Calculated properties

[HSE12s] SrIrZn₂ (R3m), -4.5% biaxial strain in the (0001) plane (remark: without LO-TO splitting): highest zone-center phonon = 273 cm-1
[PET-OMat-S (machine-learned potential)] V₅Al (Cmmm), at 20 GPa (remark: without LO-TO splitting): highest zone-center phonon = 454 cm-1
[LDA] Sc₂PBi (P6₃/mmc), at 2 GPa (remark: without LO-TO splitting): highest zone-center phonon = 357 cm-1
[SevenNet-0 (machine-learned potential)] In3Ga2As2P3 (R3m) (remark: without LO-TO splitting): highest zone-center phonon = 323 cm-1
[PBEsol] Ga₂Sb (P6₃/mmc), -1.2% uniaxial strain along [0001] (remark: without LO-TO splitting): highest zone-center phonon = 139 cm-1
[PBEsol] Ra₂ZnSeO₆ (Fm-3m) (remark: without LO-TO splitting): highest zone-center phonon = 566 cm-1
[LDA] CuGeP₂ (I-42d), +2% biaxial strain in the (001) plane (remark: without LO-TO splitting): highest zone-center phonon = 359 cm-1
[HSE06] K₅AuO₂S (P4/mmm) (remark: without LO-TO splitting): highest zone-center phonon = 613 cm-1
[SevenNet-l3i5 (machine-learned potential)] Sr2SiSe5 (Cm), on the lattice of Ba2SiSe5 (remark: without LO-TO splitting): highest zone-center phonon = 436 cm-1
[HSE06] ZrRhPdAu (Pmmm) (remark: without LO-TO splitting): highest zone-center phonon = 198 cm-1
[HSE06] Mg3Lu (Fm-3m) (remark: without LO-TO splitting): highest zone-center phonon = 237 cm-1
[r2SCAN+rVV10] Sn₂GeS₅Se (P3m1) (remark: without LO-TO splitting): highest zone-center phonon = 370 cm-1
[rVV10] IrSnSe₄ (C2/m), +0.8% biaxial strain in the (100) plane (remark: without LO-TO splitting): highest zone-center phonon = 198 cm-1
[r²SCAN] Lu₃C₂ (P-3m1) (remark: without LO-TO splitting): highest zone-center phonon = 560 cm-1
[PET-MAD-S 1.6+D3(BJ) (machine-learned potential)] Rh₃P₃I₅Br (P31m) (remark: without LO-TO splitting): highest zone-center phonon = 431 cm-1
[SevenNet-l3i5 (machine-learned potential)] Ti2CoAl3 (R-3m), at 8 GPa (remark: without LO-TO splitting): highest zone-center phonon = 632 cm-1
[rVV10] ZrSHCl (R3m), +1.2% uniaxial strain along [1-100] (remark: without LO-TO splitting): highest zone-center phonon = 1293 cm-1
[PBEsol] NbPd₃Zn₂ (P4/mmm) (remark: without LO-TO splitting): highest zone-center phonon = 219 cm-1
[r²SCAN] Lu₃GeSe₂ (Immm) (remark: without LO-TO splitting): highest zone-center phonon = 213 cm-1
[r2SCAN+rVV10] ZrSn2SSe5 (P3m1) (remark: without LO-TO splitting): highest zone-center phonon = 319 cm-1
[MACE-MPA-0 (machine-learned potential)] MoMnFeAl (P4mm), +2.4% biaxial strain in the (100) plane (remark: without LO-TO splitting): highest zone-center phonon = 271 cm-1
[HSE06] RbLiZnF6 (P312), -1.5% uniaxial strain along [0001] (remark: without LO-TO splitting): highest zone-center phonon = 472 cm-1
[PBEsol] Sc₇InN₈ (Cmmm) (remark: without LO-TO splitting): highest zone-center phonon = 631 cm-1
[PBEsol] Na2YBiO4 (P2/m), at 5 GPa (remark: without LO-TO splitting): highest zone-center phonon = 489 cm-1